DFT results

| crystal | space group | system | theory | remark | result |
|---|---|---|---|---|---|
| Ir2PdSn4 | R-3m | (10-11)-oriented surface, 7.2 Å film | r2SCAN+D3(BJ)-ATM | doubtful: it includes the strain energy of another functional's geometry | surface energy 1.11 J/m² |
| ClSbSe | P63mc | 2D sheet, 1 layer | SCAN | doubtful | electron affinity 5.31 eV |
| TaNbNi | Fmmm | - | r2SCAN | - | lattice parameter a 4.851 angstrom; lattice constant b 8.675 angstrom; c-axis lattice parameter 8.852 angstrom |
| I6InLu | C2 | 2D sheet, 1 layer | HSE06+D3 | - | average nearest-neighbor distance 2.939 angstrom; height difference Δz between the highest and lowest atoms 3.432 angstrom; lattice parameter a 7.434 angstrom |
| Br4KNaTl2 | P2/m | substitutional cadmium on the thallium site (site 1 of 2), 1 in 8 | r2SCAN | - | lattice parameter a 7.887 angstrom; lattice constant b 4.544 angstrom; c-axis lattice parameter 8.076 angstrom; average nearest-neighbor distance at the 6-coordinate dopant site 3.392 angstrom; relative change in volume per atom 0.054 % |
| Ag6Ga8In | R-3 | neutral indium-on-gallium antisite defect (10-fold site), 30-atom cell | r2SCAN | doubtful | electronic density of states near the Fermi level (within about 0.4 eV) 0.262 states/eV per atom |
| Cu7Zn2 | P-62m | - | MACE-MPA-0 (machine-learned potential) | - | bulk modulus 121 GPa |
| AgAl3Cu | P-3m1 | substitutional indium on the silver site, 1 in 8 | PET-OMat-S (machine-learned potential) | - | substitutional energy 1.51 eV |
| SnSeO5 | C2/c | - | HSE06 | - | average nearest-neighbor distance around Se (CN = 4) 1.640 angstrom |
| Hf2Ir2La | I4/mmm | - | r2SCAN+SOC | - | electronic density of states near the Fermi level (within about 0.4 eV) 0.759 states/eV per atom |
| YRh2B2C | I4/mmm | (100) surface, 7.5 Å film | r2SCAN | - | surface energy 2.01 J/m² |
| CuGa2AsTe2 | - | (100) film, about 10 Å thick (on the ordered crystal's own axes), with P for the outermost As | HSE06 | - | calculated electronic band gap 0.41 eV |
| YScAsTe | Cm | - | MACE-MPA-0 (machine-learned potential) | - | polycrystalline shear modulus in the Voigt-Reuss-Hill approximation 42.15 GPa; Young's modulus E in the Hill approximation 104.6 GPa; highest Γ-point phonon frequency of the simulation cell 211.2 1/cm; Sc2AsTe–Y2AsTe mixing energy (R-3m endmembers as reference) 16.90 meV per atom; ν_VRH 0.241; isotropic aggregate V_P 4.707 km/s |
| CaGa2Ni2 | P4/nmm | (100)-oriented surface, 6.2 Å film | mBEEF | - | work function 3.94 eV |
| In4GaAlSb6 | Pmm2 | Cd substituting for In (site 2 of 4), 1 in 8 | HSE03 | - | electronic density of states near the Fermi level (within about 0.4 eV) 0.382 states/eV per atom |
| Au3Co2Ti3 | P-62m | - | LDA | - | electronic density of states near the Fermi level (within about 0.2 eV) 0.795 states/eV per atom |
| Pd5Ag4Zn | P4/mmm | (110) surface, 6.0 Å film | HSE06 | - | work function 4.72 eV |
| La3N3O4Si2 | I-4m2 | neutral hydrogen interstitial defect, 48-atom cell, from the pure elements | HSE06 | doubtful: it includes the strain energy of another functional's geometry | formation enthalpy 1.66 eV |
| Ge2Ni2TiZr | R3m | - | MACE-MPA-0 (machine-learned potential) | - | c44 62.53 GPa; ν_VRH 0.295; isotropic aggregate V_P 5.802 km/s; polycrystalline shear wave velocity 3.127 km/s; Debye temperature Θ_D from the average sound velocity 411.4 K |
| Au5Ta | Amm2 | - | HSE06 | - | calculated electronic band gap 0.00 eV |
| As3Ga5InP3 | Pmm2 | substitutional germanium on the arsenic site (site 1 of 2), 1 in 6 | PET-OMat-S+D3(BJ) (machine-learned potential) | - | substitutional energy 1.03 eV |
| Cs2P2MnSe6 | P21/c | - | LDA | - | max. atomic spin moment m_s 4.659 μB |
| PtS4Se2SnTi | Cm | - | rev-vdW-DF2 | - | E_f -0.72 eV/atom |
| AlAuTa2 | P4mm | (110)-oriented surface, 6.0 Å film | PBEsol | - | work function 4.62 eV |